Calculated properties

compound & space group & method & result \\
\hline
Sc$_2$PAlO$_6$ & R3, #146 & SevenNet-l3i5 (machine-learned potential) & Voigt–Reuss–Hill shear modulus 31.89 GPa; E$_{Hill}$ 87.44 GPa; single-crystal elastic constant C11 216.2 GPa; single-crystal elastic constant C12 128.8 GPa; single-crystal elastic constant C13 74.71 GPa; single-crystal elastic constant C33 115.0 GPa \\
MgBi2O6 & P-31m & PBEsol & Voigt–Reuss–Hill shear modulus 47.12 GPa; E$_{Hill}$ 122.8 GPa; single-crystal elastic constant C11 214.2 GPa; single-crystal elastic constant C12 114.5 GPa; single-crystal elastic constant C13 61.92 GPa \\
Ga$_3$BNAs$_3$ & Cm, #8 & PET-MAD-S 1.6 (machine-learned potential) & Voigt–Reuss–Hill shear modulus 50.78 GPa; E$_{Hill}$ 126.8 GPa; ν$_{VRH}$ 0.248; longitudinal sound velocity v$_l$ (polycrystalline) 5.287 km/s; polycrystalline shear wave velocity 3.059 km/s; Θ$_D$ (elastic) 389.0 K \\
Mn$_2$CoPt$_2$Ni$_3$ & Amm2, #38 & PET-OMat-S (machine-learned potential) & Voigt–Reuss–Hill shear modulus 85.03 GPa; E$_{Hill}$ 215.7 GPa; ν$_{VRH}$ 0.269; longitudinal sound velocity v$_l$ (polycrystalline) 4.714 km/s; polycrystalline shear wave velocity 2.651 km/s; Θ$_D$ (elastic) 377.3 K \\